Formula	Space group	Theory	Shear modulus (Hill average) [GPa]	Young's modulus (Hill average) [GPa]	Elastic constant C11 [GPa]	Elastic constant C12 [GPa]	Elastic constant C13 [GPa]	Elastic constant C33 [GPa]
NbMoC2	P-6m2	MACE-MPA-0 (machine-learned potential)	113.0	307.7	527.9	254.1	277.4	681.6